Calculated properties

* tetragonal BaAu$_{2}$AgGa (space group I$\bar{4}$m2), neutral Ga monovacancy (V$_{Ga}$), 25-atom cell: r2SCAN mean density of states in a window of roughly ±0.4 eV centred on E$_{F}$ 0.408 states/eV per atom
* Ba3MnSb2O6 (space group P-3m1), (10-10) surface, 15.0 Å film: LDA (remark: doubtful: it includes the strain energy of another functional's geometry) γ$_{surf}$ 0.8 J/m²
* cubic NaAg$_{3}$ZrS$_{4}$ (space group P$\bar{4}$3m): PBEsol static dielectric constant κ 7
* CdHgTe2 (space group P3m1), neutral Cd-on-Te antisite (site 6 of 6), 36-atom cell, from the pure elements: MACE-MPA-0 (machine-learned potential) defect formation energy 1.7 eV